First-principles data

| Crystal | System | Method | Remark | Harmonic vibrational frequency [cm^-1] |
|---|---|---|---|---|
| SiO2(101) (α-cristobalite, 4.9 single silanols/nm²) | band of the Si-O stretch of O bonded to Mo and Si (one mode per cell) at the reacting site after the step O-MoOCl3* + H2O → O-MoOCl2(OH)* + HCl (earlier: MoOCl4 binds at O-H and loses Cl as HCl), 1.6 nm² per periodic cell | rev-vdW-DF2 | such values missed their lab check in r2SCAN+rVV10; the product may have lower forms | 973 |